First-principles data

We ran ωB97X-V on the product complex of the gas-phase ligand exchange MoOF4 + Al(CH3)2Cl → MoOClF3 + Al(CH3)2F (singlet) and found that its F-Al distance (additional bond between the two reactants) is 1.90 Å, its F-Al Mayer bond order (additional bond between the two reactants) is 0.44 and its total Hirshfeld charge on the first reactant's atoms is -0.01 e.
When the gas-phase WOF<sub>4</sub> + Al(CH<sub>3</sub>)<sub>3</sub> ligand-exchange product complex before dissociation into WO(CH<sub>3</sub>)F<sub>3</sub> and Al(CH<sub>3</sub>)<sub>2</sub>F (total electron spin 0) is calculated with ωB97X-V, the F-Al distance (additional bond between the two reactants) is 1.88 Å, the F-Al Mayer bond order (additional bond between the two reactants) is 0.50 and the total Hirshfeld charge on the first reactant's atoms is -0.10 e.